| crystal | system | method | remark | result |
|---|---|---|---|---|
| NH2/NH-terminated β-Si3N4(0001) (6.0 NH2 nm⁻², 6.0 NH nm⁻²) | band of the N-H stretch of hydrogen-bonded NH2 bonded to two Si (the higher in wavenumber of 2 such; one mode per cell) at the reacting site before the step N-MoF5* + N2H4 → N-MoF4(NHNH2)* + HF (earlier: MoF6 binds at N-H and loses F as HF; one surface proton had also moved), 1.5 nm² cell | DFT-PBEsol | not checked against measurements; rough, from few k-points | I_IR per cell (in-plane, x + y) 930 km/mol |
| bare α-Al2O3(0001) slab | band of the symmetric Si-C stretch of CH3 bonded to Si (mixed with the motion of the slab's own bonds; one mode per cell) at the reacting site after the step SiMe3(NMe2) → SiMe3* + NMe2*, 1.4 nm² cell | r2SCAN+rVV10 | not checked against measurements; the product may have lower forms | infrared band strength per cell for out-of-plane polarisation 5.1 km/mol |
| Si(110) surface with all other sites capped by H | band of the Si-H stretch of SiH bonded to three Si (3 modes per cell) at the reacting site before the step SiH2Cl* → SiH* + HCl(g) (at two bonded surface atoms (Si-SiH2Cl and Si-H)), 1.3 nm² cell | rev-vdW-DF2 | not checked against measurements | infrared band strength per cell for out-of-plane polarisation 21 km/mol |
| AlN(10-10), with one NH2 on each top Al and one H on each top N | band of the bend of NH bonded to three Al (the higher in wavenumber of 2 such; 2 modes per cell) at the reacting site before the step N-H* + HfCl4 → N-HfCl3* + HCl, 0.9 nm² cell | r2SCAN+rVV10 | not checked against measurements | infrared band strength per cell for out-of-plane polarisation 0.1 km/mol |
| hydroxylated α-cristobalite SiO2(101) (single silanols, 4.9 OH/nm²) | band of the Si-O stretch of OH bonded to Hf and Si (mixed with the motion of the slab's own bonds; one mode per cell) at the reacting site after the step O-H* + Hf(NEtMe)4 → O-Hf(NEtMe)3* + HNEtMe, 1.6 nm² cell | rev-vdW-DF2 | not checked against measurements; the product may have lower forms | infrared band strength per cell for out-of-plane polarisation 37 km/mol |
| adsorbate-free Ru(0001) | band of the C-H stretch of CH bonded to two C and Ru (the higher in wavenumber of 2 such; 3 modes per cell) at the reacting site after the step aniline → NHPh* + H* (aniline dissociates at a bond to H), 1.0 nm² cell | rev-vdW-DF2 | not checked against measurements; the product may have lower forms | infrared band strength per cell for out-of-plane polarisation 0.8 km/mol |
| adsorbate-free Co(0001) | band of the antisymmetric C-H stretch of CH2 bonded to C and S (mixed with the antisymmetric C-H stretch of CH3 bonded to C; one mode per cell) at the reacting site after the step EtSH → SEt* + H* (EtSH dissociates at a bond to H), 0.8 nm² cell | rev-vdW-DF2 | not checked against measurements; the product may have lower forms | infrared band strength per cell for out-of-plane polarisation 0.1 km/mol |